Simulation summary

Formula & Space group & Case & Method & 100 × F_cubic/F_harmonic at classical thermal displacements & % of heat-carrying phonon scattering from 4ph processes & Tunnelling contribution as a percentage of thermal conductivity \\
\hline
RbLuBeF₆ & P2₁/m & at T = 600 K & DFT (r2SCAN) & 26 & 22 & 35 \\
DyBi₂O₄Cl & P4/mmm & at T = 600 K & DFT (r2SCAN) & 21 & 13 & 10 \\
CsZn₄(BO₃)₃ & P2/c & at T = 600 K & DFT (r2SCAN) & 22 & 34 & 44 \\
AuSbO4 & Cc & at 600 K & DFT (r2SCAN) & 20 & 27 & 11 \\
InAl(BO₃)₂ & R3̄ & at T = 300 K & DFT (r2SCAN) & 12 & 3 & 2 \\
MgZnNI & Pnma & at 600 K & DFT (r2SCAN) & 24 & 21 & 22 \\
pyrite-type magnesium ditelluride & Pa3̄ & at T = 600 K & r2SCAN+rVV10 & 29 & 31 & 7 \\
fluorite cadmium(II) fluoride & - & at T = 300 K & DFT (r2SCAN) & 22 & 9 & 9 \\
Ba₆TeSe₂S₃ & C2/m & at T = 300 K & r2SCAN+rVV10 & 19 & 7 & 5 \\
VFe4AlSi2 & R-3m & at 300 K & DFT (r2SCAN) & 10 & 6 & 0.00 \\
beta-yttrium trifluoride & - & at T = 300 K & DFT (r2SCAN) & 15 & 6 & 12 \\
CaHfV2O8 & I-4m2 & at 600 K & DFT (r2SCAN) & 19 & 14 & 30 \\
BaAgScTe3 & P21/m & at 300 K & r2SCAN+rVV10 & 22 & 9 & 10 \\
perovskite HoVO₃ & - & at T = 300 K & r2SCAN+U & 15 & 6 & 7 \\
PbCuP₂O₇ & P2₁/c & at T = 300 K & DFT (r2SCAN) & 14 & 11 & 32 \\
LiYSiO4 & P21/c & at 600 K & DFT (r2SCAN) & 20 & 9 & 19 \\